At the PBEsol ΔSCF on HSE06 geometries level, an O atom (bonded to 1 H at 1.02 Å and 2 Ga at 1.86 to 2.02 Å; bonded to the added H; 4.2 Å into the amorphous InGaZnO4 from the interface) at a Ga vacancy with added H (charge -2; 3.0 Å into the amorphous InGaZnO4 from the interface) in a stack of a-SiO<sub>2</sub>/a-InGaZnO<sub>4</sub> stack (remark: atoms' shifts narrowly missed their lab check; one small model of the interface; includes a wider rearrangement of the stack) shows an O 1s CLS vs. the same atom with the defect absent of -0.07 eV, an O 1s initial-state shift referenced to the same atom without the defect of -0.40 eV and a final-state contribution to the O 1s core-level shift relative to the same atom without the defect of 0.33 eV.